RPBE//rev-vdW-DF2 run on CH3CC(ads) on (Al,Rh)-terminated RhAl(110) with preadsorbed Al (15.8 nm⁻²), 1.01 nm² of surface per periodic cell (remark: the same calculation in rev-vdW-DF2 missed its lab check on clean surfaces; the surface itself rearranges) finished: formation energy relative to CH4(g) and H2(g) = 4.88 eV, adsorption energy difference from the bare surface (positive if weaker) = 0.48 eV
HSE06 run on rutile TiO2, substitutional osmium impurity at the titanium site, charge +3, spin 1/2, about D2h symmetry, nucleus: Os with 6 O at 1.84 to 1.88 Å, part of the defect and with the most spin finished: integrated spin magnetization in the atom's Voronoi volume = 0.680 electrons, spin-up minus spin-down s occupation in the atom's PAW sphere = 0.040 electrons, p contribution to the site's PAW-sphere spin magnetisation = 0.006 electrons, d-orbital spin population in the atom's PAW sphere = 0.700 electrons, f-orbital spin population in the atom's PAW sphere = -0.011 electrons
rev-vdW-DF2 run on the reaction CH3OH* → CH3* + OH* on Ir(111) precovered with 1.9 hfac per nm², 1.61 nm² cell, hfac: hexafluoroacetylacetonate (remark: not checked against measurements; the layer rearranges into a higher form than its reference, and a lower one may exist) finished: reaction energy E_rxn, non-interacting separate adsorbates = 0.26 eV
r²SCAN on HSE06 geometries run on hexagonal GaN, interstitial fluorine next to a substitutional lithium impurity at the gallium site, charge -2, spin 1/2, about Cs symmetry, nucleus: Ga with 4 N at 1.88 to 1.97 Å, 1.88 Å from the atom with the most spin finished: CQ(⁶⁹Ga) = 19.6 MHz, integrated spin magnetization in the atom's Voronoi volume = -0.005 electrons
r²SCAN+rVV10 run on a single Ni adatom on bare β-Si3N4(0001) (remark: functionals disagree on its spin; the surface is metastable, as it has a lower form) finished: nearest N neighbor distance in the transition-state geometry of the most favorable hop = 1.93 Å, zTS − z_top(clean) for the lowest-barrier hop = 0.38 Å, QTAIM (Bader) charge at the saddle point of the lowest-barrier hop = 0.67 e, size of the adatom's Hirshfeld spin moment at the activated state of the easiest hop = 1.00 μ_B
r²SCAN with HSE06 band edges run on diamond-cubic Ge, lithium at a substitutional site (remark: an unsure finite-size correction; spin-orbit coupling matters here, and is left out; a charge may not be stable; this method missed its lab check) finished: (-1/-2) charge transition level above the VBM = 0.34 eV, (-1/-2) charge transition level below the CBM = 0.42 eV, (-2/-3) charge transition level above the VBM = 0.56 eV, (-2/-3) charge transition level below the CBM = 0.20 eV
transition-state theory on rev-vdW-DF2//r²SCAN+rVV10 run on hydroxylated α-cristobalite SiO2(101) with 4.9 single silanols per nm², etch step (*NH)(*O)2SiF + H2O(g) → (*O)2SiF(OH)···*NH2 (H2O adding across the Si-N back bond; NH in place of one of the site's O neighbours), simulation cell with a 1.63 nm² cross-section parallel to the surface (remark: r2SCAN+rVV10 missed its lab check on barriers) finished: log10 r (r in s⁻¹ per free site) from the gas phase at 1 Torr, 25 °C = -12.0, log10 r (r in s⁻¹ per free site) from the gas phase at 1 Torr, 250 °C = -6.1, log10 r (r in s⁻¹ per free site) from the gas phase at 1 Torr, 600 °C = -2.9, log10(k/s⁻¹) from the adsorbed state at 25 °C = -11.0, log10(k/s⁻¹) from the adsorbed state at 250 °C = -1.2, log10(k/s⁻¹) from the adsorbed state at 600 °C = 4.0
r²SCAN-D4/SMD//B3LYP-D4 run on the aqueous cleavage of the In-O bond of In(OH)2(H2O)-OSi(OH)3 (a cluster model of a silicate of In) by HCl, 3 further explicit waters, etchant at 1 mol/L, its parts already together, a path on which the metal first binds the new group (remark: this method missed its lab check; includes the metal's uptake of water; the metal may hold too few waters; forms with a further bridge, which can be much lower, were left out) finished: G(product complex) − G(separated reactants) at 25 °C = -82.7 kJ mol⁻¹
rev-vdW-DF2 run on Al(CH3CH(CH2)CH3)* + H* → Al* + CH3CH(CH3)CH3* on Al/Ru-terminated RuAl(110) finished: r(Al···C) of the scissile bond in the transition structure = 2.31 Å, C–H distance in the transition state, forming bond = 1.50 Å, transition-state imaginary-mode wavenumber with immobile slab atoms, sign dropped = 1263 cm-1, net Bader charge on the adsorbate in the activated complex = 0.89 e, zero-point energy correction to the forward activation energy = -0.07 eV
PBE0-D3(BJ)//ωB97X-D3(BJ) run on gas-phase protolysis Ru(C2H5)Cp(CO)2 + CH3SH → Ru(CH3S)Cp(CO)2 + C2H6 (remark: the same calculation in ωB97M-V missed its lab check on activation energies) finished: activation enthalpy at 298 K relative to the separated reactants on the singlet surface = 175.6 kJ mol⁻¹
HISS run on a Si dangling bond (backed by three Si) with added Cl near the interface of Si2N2O on Si(001), 1.0 Å into the Si from interface 2 (remark: one site in one model; the site was built around H, so may be tight; a lower structure may be missing; not checked against measurements) finished: passivation reaction energy referenced to molecular Cl2 (EF at Si mid-gap, negative = exothermic) = -1.40 eV, passivation energy with HCl, releasing 1/2 H2 (negative if exothermic, Fermi level at Si midgap) = -0.38 eV
RPBE on rescaled r²SCAN geometries run on MoP [P-6m2], free-standing 1.13 nm thick (11-20) film, 7 atomic layers, with 5.6 H atoms/nm² adsorbed in an ordered layer on the top face, 300 K, current along [0001] (remark: not checked against measurements; functionals differ widely on its moments) finished: conductance per unit width in the ballistic limit = 6.94 G₀/nm, ballistic conductance per unit area = 0.472 ×10¹⁵ S/m², area-normalized ballistic conductance relative to bulk = 0.640, fraction of bulk conductivity at the same constant scattering time = 0.273, percentage of ballistic conductance carried by majority-spin electrons = 58 %
r²SCAN+rVV10 run on isolated slab of 9 cation layers cut parallel to the (010) plane of β-Ga2O3 (space group C2/m), bare slab, Miller indices for a 12.2 × 3.0 × 5.8 Å cell (remark: not checked against measurements) finished: cation layer 1–2 spacing (surface layer = 1, avg. of both sides) = 1.737 Å
ωB97X-D3(BJ) run on saddle point on the gas-phase oxygen-transfer path from IrH(PF3)3 + N2O to IrH(O)(PF3)3 + N2, 2-step triplet route, step 2 finished: absolute value of the imaginary frequency = 644 cm-1, net Hirshfeld charge on the first reactant moiety = 0.31 e, integrated spin density on the atoms of reactant 1 = 0.88
rev-vdW-DF2 run on bare Rh(111), ordered monolayer of the sulfonic acid C18H38O3S (R-SO3H → RSO3* + ½ H2, R = octadecyl), 4.6 molecules per nm², 2 per cell (remark: not checked against measurements) finished: monolayer formation energy per molecule from the uncoated substrate and the vapor (negative values favorable) = -2.60 eV, monolayer formation energy per unit area from the uncoated surface and the gas (negative if favourable) = -11.9 eV/nm², Φ_bare = 5.46 eV
rev-vdW-DF2 run on Ni(CO) adsorbed on the mixed aluminum/nickel-terminated (110) face of NiAl already covered with 4.3 Al(CH3) species per square nanometer, 0.94 nm² of surface per periodic cell finished: d(Ni_ads–Al_surf), shortest = 2.42 Å, shortest Ni-Ni bond length at the adsorbate/surface interface = 2.69 Å, Ni–C bond length in the adsorbate = 1.75 Å, C–O bond length in the adsorbate = 1.16 Å
r2SCAN run on a-GaZnO (Ga:Zn = 2:1), Ga atom (with a share of the trapped electrons; neighbours O at 1.88, 1.91 and 2.04 Å; nearest metal Zn at 2.37 Å; 5.64 Å from the defect) at interstitial H (charge -1; as a hydroxyl; nearest metals Ga at 2.4 Å, Ga at 2.4 Å, Ga at 2.6 Å, Ga at 2.9 Å and Ga at 3.0 Å) (remark: such values missed their lab check; a learned potential made the glass; metals trap two of the electrons; includes a lasting rearrangement of the glass) finished: ⁷¹Ga NMR quadrupolar coupling parameter C_Q = -29.1 MHz, quadrupolar asymmetry = 0.67
ωB97X-D3(BJ) run on complex formed between W(CH3)6 and NH2 prior to the gas-phase abstraction yielding W(CH2)(CH3)5 and NH3, spin multiplicity 2 finished: C–H separation for the bond that undergoes scission in the reaction = 1.10 Å, C-H Mayer bond order (bond broken by the reaction) = 0.95, N-H bond distance (bond that forms during the reaction) = 2.51 Å, Mayer bond order of the new N–H bond made by the reaction = 0.00
PBEsol (partly with r²SCAN force constants) + T-matrix and Boltzmann transport run on zinc-blende GaSb [F-43m], interstitial Al, charge +1, no free-carrier scattering, 1e20 defects/cm³, 300 K, relaxation-time approximation (remark: the same calculation in r2SCAN missed its lab check on dopants that give free carriers; the defect's scattering is probably a little low; from a small supercell, whose images affect the defect strongly; the host's gap nearly or wholly closes in this functional) finished: vibrational frequency below which modes carry 50% of the phonon heat flux = 0.96 THz, phonon mean free path Λ corresponding to a normalized cumulative thermal conductivity of 50% = 480 nm
harmonic transition-state theory on r²SCAN+rVV10//rev-vdW-DF2 run on surface reaction CH3CH2CH2CH* → CH3CH2CH2C* + H* over θ-CuAl2(101) (Al/Cu termination) (remark: the same calculation in rev-vdW-DF2 missed its lab check on barriers) finished: log10 of the rate constant of the forward reaction in s⁻¹ at 200 °C = 2.5, log10 of the rate constant of the forward reaction in s⁻¹ at 300 °C = 4.3, log10 of the rate constant of the forward reaction in s⁻¹ at 400 °C = 5.6, log10 of the site-normalized backward rate constant in s⁻¹ at unit coverages, 300 °C = 6.4
rev-vdW-DF2 run on TaBr5(ads) on TaSi2(10-12) (Si-term., 6.5 CH3/nm² preadsorbed), 1.53 nm² of surface per periodic cell (remark: a rough estimate, and no saddle; the path's top lies elsewhere) finished: E_barrier for adlayer penetration, from the gas phase = 1.19 eV
HISS run on O-deficient site (V_O) with added S close to the a-SiO2/a-InGaZnO4 interface, 3.3 angstroms inside the InGaZnO4 (amorphous) from interface 1 (remark: one site in one model; includes a wider rearrangement of the stack; a lower structure may be missing; the passivant doesn't stay bonded at the defect; an unsure charge correction; not checked against measurements) finished: passivation reaction energy (negative if exothermic) exchanging atoms with orthorhombic S8, Fermi level at mid-gap of amorphous InGaZnO4 = -5.10 eV, passivation reaction energy ΔE (reactant H2S, product H2, negative if exothermic), EF at amorphous InGaZnO4 midgap = -4.61 eV
LDA run on Hf0.5Zr0.5O2 (Pca2₁) doped with Ti at 12.5% of the cation sublattice, lattice-matched to the polar phase's (001) plane under -2% biaxial strain, own minimum-energy orientation, cation disorder from a single Hf14Zr14Ti4O64 SQS (remark: not checked against measurements) finished: short lattice constant of the pseudocubic cell = 4.854 Å, length of the middle pseudocubic axis = 5.068 Å, largest pseudocubic lattice parameter = 5.189 Å
LAK on r²SCAN geometries run on a-In–Ga–Zn–O with cation ratio In:Ga:Zn = 3:1:1, O atom (bonded to 2 In, 1 Ga and 1 Zn; 3.18 Å from the defect) at an O vacancy holding two H (charge +2; as one H on metal and a hydroxyl; the missing O was bonded to 1 In and 2 Ga; nearest metals Ga at 1.9 Å, Ga at 2.2 Å, In at 2.8 Å, In at 3.4 Å and In at 3.5 Å) (remark: such values missed their lab check; a learned potential made the glass) finished: electric quadrupole coupling constant C_Q of the O-17 nucleus = 3.12 MHz
r2SCAN run on a-In–Ga–Zn–O with cation ratio In:Ga:Zn = 5:1:6, Ga atom (bonded to 5 O; to 4 O without the defect; 2.53 Å from the defect) at interstitial H (charge -1; as a hydroxyl; nearest metals Ga at 2.4 Å, In at 2.5 Å, Ga at 2.5 Å, Zn at 2.6 Å and Zn at 2.6 Å) (remark: such values missed their lab check; a learned potential made the glass; it may ionize in a larger cell; metals trap two of the electrons, and in HSE06 such forms are almost never as stable as charge +1; includes a lasting rearrangement of the glass) finished: ⁷¹Ga NMR quadrupolar coupling parameter C_Q = -18.3 MHz, quadrupolar asymmetry = 0.63
PBEsol run on grain boundary diffusion of H along the Σ5 (310)[001] symmetric tilt grain boundary in fcc Al (remark: the same calculation in r2SCAN missed its lab check) finished: relative stability of substitutional H (energy above the lowest-energy H state there) = 0.67 eV, interstitial hydrogen energy relative to the most stable hydrogen state there = 0.00 eV
r²SCAN on r²SCAN+rVV10 geometries run on amorphous phase of InGaZnO4, reaction In-O + H2S → In-SH + H-O of one molecule with one In-O bond, 3 typical bonds, averaged (remark: the same calculation in r2SCAN+rVV10 missed its lab check on reaction energies; a learned potential made the glass; the search is unsure in glasses with a metal; many such bonds gave no path; at some sites the attacked bond doesn't fully break) finished: product-state energy with the free molecule plus empty glass as the zero of energy (negative = more stable) = 2.54 eV
r2SCAN run on monoclinic HfO2 [P21/c], Si on Hf's site next to interstitial H, net spin 0 μB at charge +1 and 1 μB at charge 0 (remark: one charge is never the lowest (negative U); one vibration describes it poorly; from an extrapolated curve; such barriers missed their lab check, and real ones can be far lower) finished: classical barrier for electron capture at charge state +1 (configuration-coordinate diagram) = 0.30 eV, nonradiative electron capture barrier in the Marcus approximation, charge state +1 before capture = 0.22 eV
harmonic transition-state theory on RPBE//rev-vdW-DF2 run on adsorbed SiH2Cl2 → adsorbed SiHCl2 + adsorbed H on Co/Si-terminated CoSi(100) bearing 2.6 acac ligands per nm², 1.56 nm² cell, acac: acetylacetonate finished: log10 of the site-normalized backward rate constant in s⁻¹ at unit coverages, 300 °C = 0.2
HSE06 run on c-BAs, substitutional iron impurity at the boron site, lowest-energy configuration for each charge state (remark: the spin is unsure; not checked against measurements) finished: Fermi level above EV at which the stable charge state changes between 0 and -1, for a hydrostatic volume change of -1.5% = 0.537 eV, Fermi level above EV at which the stable charge state changes between 0 and -1, for a hydrostatic volume change of +1.5% = 0.546 eV, (0/-1) transition level above the valence band maximum under -2% biaxial (001) in-plane strain, for the lowest-energy orientation = 0.382 eV, (0/-1) transition level above the valence band maximum under +2% biaxial (001) in-plane strain, for the lowest-energy orientation = 0.330 eV, defect level E(0/-1) − Ev in the most stable orientation, uniaxially stressed along [110] to -1% strain = 0.460 eV, defect level E(0/-1) − Ev in the most stable orientation, uniaxially stressed along [110] to +1% strain = 0.492 eV
r2SCAN run on a-InGaO (In:Ga = 1:2), O atom (bonded to 1 In and 2 Ga; 2.94 Å from the defect) at interstitial H (charge +1; as a hydroxyl; nearest metals In at 2.5 Å, In at 2.5 Å, In at 2.7 Å, Ga at 2.7 Å and Ga at 2.7 Å) (remark: such values missed their lab check; a learned potential made the glass) finished: electric quadrupole coupling constant C_Q of the O-17 nucleus = 5.31 MHz, quadrupolar asymmetry = 0.28
rev-vdW-DF2 run on bare Pt(111), ordered monolayer of the phosphonic acid C8H19O3P (R-PO(OH)2 → RPO3H* + ½ H2, R = octyl) (remark: this kind of calculation missed its lab check; at one density or more, includes a rearrangement of the surface) finished: surface coverage that minimizes the energy per molecule (out of 3.75, 4.28 and 5) = 3.75 molecules/nm²